MgVI4, 2D sheet; HSEsol; electron affinity 2.96 eV
tetragonal MgSeO4(100) in I-4, No. 82, 13.5 Å film; hybrid DFT (HSE06); electron affinity 4.44 eV
monoclinic Be2HgZn3S6(100) in C2, No. 5, 5.6 Å film; DFT (PBEsol); electron affinity 3.97 eV
trigonal RbHgTlCl6(11-20) in P312, No. 149, 3.4 Å film; HISS; electron affinity 3.95 eV